{"formula": "VFeIrNi", "sg": "P-1", "xc": "r2SCAN", "remark": "doubtful", "average DOS within approximately ±0.4 eV of the Fermi level [states/eV per atom]": 0.528, "spin polarisation in the vicinity of the Fermi level [%]": -57.02, "largest on-site spin moment [Bohr magnetons]": 2.825}
{"formula": "CoCN2", "sg": "R-3m", "xc": "AM05", "average DOS within approximately ±0.4 eV of the Fermi level [states/eV per atom]": 0.547}
{"formula": "HfPtSe2Te2", "sg": "C2/m", "xc": "r2SCAN+rVV10", "average DOS within approximately ±0.4 eV of the Fermi level [states/eV per atom]": 0.187}
{"formula": "HfWTiN3", "sg": "P-3m1", "xc": "MS-PBEl", "average DOS within approximately ±0.4 eV of the Fermi level [states/eV per atom]": 0.437}
{"formula": "FeN", "sg": "I4/mmm", "xc": "WC", "average DOS within approximately ±0.4 eV of the Fermi level [states/eV per atom]": 1.154, "largest on-site spin moment [Bohr magnetons]": 1.936}
{"formula": "WCoNiSi3", "sg": "Pmm2", "xc": "SG4", "average DOS within approximately ±0.4 eV of the Fermi level [states/eV per atom]": 0.596}
{"formula": "Sr2Au4ZnAgAl4", "sg": "C2/m", "case": "at 1 GPa", "xc": "HSE06", "average DOS within approximately ±0.4 eV of the Fermi level [states/eV per atom]": 0.278}
{"formula": "Ta2CrCo3", "sg": "R-3m", "xc": "PBEsol", "average DOS within approximately ±0.4 eV of the Fermi level [states/eV per atom]": 1.261, "Voigt–Reuss–Hill shear modulus [GPa]": 136.8, "isotropic Young's modulus in the Voigt–Reuss–Hill (VRH) scheme [GPa]": 351.5, "stiffness matrix element C11 [GPa]": 475.6, "stiffness matrix element C12 [GPa]": 162.0, "stiffness matrix element C13 [GPa]": 172.2}
{"formula": "In2AsN", "sg": "P4/mmm", "xc": "HSE06", "average DOS within approximately ±0.4 eV of the Fermi level [states/eV per atom]": 0.332, "maximum phonon frequency at Γ (simulation cell) [cm-1]": 263.2}
{"formula": "Sc3MnPb2", "sg": "P-3m1", "xc": "LDA", "average DOS within approximately ±0.4 eV of the Fermi level [states/eV per atom]": 1.074, "spin polarisation in the vicinity of the Fermi level [%]": -34.33, "largest on-site spin moment [Bohr magnetons]": 2.925}
{"formula": "In2BiSb", "sg": "P4mm", "xc": "PBEsol", "average DOS within approximately ±0.4 eV of the Fermi level [states/eV per atom]": 0.355, "maximum phonon frequency at Γ (simulation cell) [cm-1]": 134.6, "enthalpy of mixing ΔH_mix from the P4/nmm end members InBi and InSb [meV atom⁻¹]": 2.155}
{"formula": "TaTiNb4Si4", "sg": "P4/m", "xc": "PBEsol", "average DOS within approximately ±0.4 eV of the Fermi level [states/eV per atom]": 0.517}
{"formula": "Ti8Fe3Ni", "sg": "P422", "case": "on the lattice of Zr8Fe3Ni", "xc": "HSEsol", "average DOS within approximately ±0.4 eV of the Fermi level [states/eV per atom]": 0.791}
{"formula": "fcc Au", "xc": "HSE06", "average DOS within approximately ±0.4 eV of the Fermi level [states/eV per atom]": 0.234}
{"formula": "Mg3Y6Cu2Ni", "sg": "Cmmm", "xc": "r2SCAN+rVV10", "average DOS within approximately ±0.4 eV of the Fermi level [states/eV per atom]": 0.701, "enthalpy of mixing ΔH_mix from the P4/mmm end members MgY2Cu and MgY2Ni [meV atom⁻¹]": -4.190}
{"formula": "α-Ti", "sg": "P63/mmc", "xc": "PBEsol", "average DOS within approximately ±0.4 eV of the Fermi level [states/eV per atom]": 1.294, "Voigt–Reuss–Hill shear modulus [GPa]": 45.26, "isotropic Young's modulus in the Voigt–Reuss–Hill (VRH) scheme [GPa]": 120.5, "stiffness matrix element C11 [GPa]": 179.9, "stiffness matrix element C12 [GPa]": 93.00, "stiffness matrix element C13 [GPa]": 82.30, "observed": "shear modulus 43.8 GPa (293 K, isotropic aggregate), Young's modulus 107 GPa (in tension), C11 160 GPa (single crystal), C12 92 GPa (hcp), C13 69 GPa (hcp)"}
{"formula": "NbS2", "sg": "C2/m", "xc": "r2SCAN+D3(BJ)", "average DOS within approximately ±0.4 eV of the Fermi level [states/eV per atom]": 0.518, "maximum phonon frequency at Γ (simulation cell) [cm-1]": 402.7}
{"formula": "CrAl5", "sg": "P6_322", "xc": "HSE06", "average DOS within approximately ±0.4 eV of the Fermi level [states/eV per atom]": 0.185}
{"formula": "WVC2", "sg": "P31m", "xc": "MS0", "average DOS within approximately ±0.4 eV of the Fermi level [states/eV per atom]": 0.340}
{"formula": "Ba2Sr2Zn4Si3Ge", "sg": "I4mm", "xc": "GAM", "remark": "doubtful", "average DOS within approximately ±0.4 eV of the Fermi level [states/eV per atom]": 0.184}
{"formula": "Zr2Zn", "sg": "C2/m", "case": "on the lattice of Zr2Au", "xc": "r2SCAN", "average DOS within approximately ±0.4 eV of the Fermi level [states/eV per atom]": 0.838, "maximum phonon frequency at Γ (simulation cell) [cm-1]": 205.2}
{"formula": "ZnAs2", "sg": "P-3m1", "xc": "PBEsol", "remark": "doubtful", "average DOS within approximately ±0.4 eV of the Fermi level [states/eV per atom]": 0.386}
{"formula": "Ta2FeZn3", "sg": "R-3m", "xc": "LDA", "remark": "not the ground state", "average DOS within approximately ±0.4 eV of the Fermi level [states/eV per atom]": 0.951, "largest on-site spin moment [Bohr magnetons]": 0.516}
{"formula": "Ru3RhSn8", "sg": "P422", "case": "-1% biaxial strain in the (100) plane", "xc": "PBEsol", "average DOS within approximately ±0.4 eV of the Fermi level [states/eV per atom]": 0.571, "E_strain [meV atom⁻¹]": 3.179, "average in-plane normal stress (+ tensile, − compressive) [GPa]": -2.665}
{"formula": "SnZr3SeTe7", "sg": "Pm", "xc": "SOGGA", "average DOS within approximately ±0.4 eV of the Fermi level [states/eV per atom]": 0.340}
{"formula": "Pt6SnPb5", "sg": "R32", "case": "-2.25% biaxial strain in the (0001) plane, other dimensions held", "xc": "OFR2", "average DOS within approximately ±0.4 eV of the Fermi level [states/eV per atom]": 0.426, "E_strain [meV atom⁻¹]": 18.99, "average in-plane normal stress (+ tensile, − compressive) [GPa]": -6.611}
{"formula": "CeCoSi3", "sg": "Fmm2", "xc": "r2SCAN+rVV10", "average DOS within approximately ±0.4 eV of the Fermi level [states/eV per atom]": 1.153}
{"formula": "PdPt5Cu2", "sg": "I4/mmm", "xc": "PBEsol", "average DOS within approximately ±0.4 eV of the Fermi level [states/eV per atom]": 1.228, "Voigt–Reuss–Hill shear modulus [GPa]": 72.29, "isotropic Young's modulus in the Voigt–Reuss–Hill (VRH) scheme [GPa]": 197.6, "maximum phonon frequency at Γ (simulation cell) [cm-1]": 234.9, "enthalpy of mixing ΔH_mix from the P4/mmm end members Pt3Cu and Pd3Cu [meV atom⁻¹]": -14.76, "Poisson's ratio (Hill)": 0.366}
{"formula": "CuAu-I-type MnPd", "case": "+3% uniaxial strain along [001], other dimensions held", "xc": "v2-sregTM", "average DOS within approximately ±0.4 eV of the Fermi level [states/eV per atom]": 0.419, "largest on-site spin moment [Bohr magnetons]": 3.949, "observed": "unstrained MnPd (CuAuI type, P4/mmm): ordered moment 4.4 μB (for Mn, 298 K, neutron diffraction)"}
{"formula": "Cr3CoSn2", "sg": "P4mm", "xc": "N12", "average DOS within approximately ±0.4 eV of the Fermi level [states/eV per atom]": 1.107, "spin polarisation in the vicinity of the Fermi level [%]": 3.48, "largest on-site spin moment [Bohr magnetons]": 2.261}
{"formula": "Mg2Au2Ga", "sg": "C2/m", "xc": "HSE06", "average DOS within approximately ±0.4 eV of the Fermi level [states/eV per atom]": 0.243, "maximum phonon frequency at Γ (simulation cell) [cm-1]": 274.9}
{"formula": "VMo", "sg": "P4/nmm", "case": "2 + 2 superlattice", "xc": "HSE06", "average DOS within approximately ±0.4 eV of the Fermi level [states/eV per atom]": 0.686}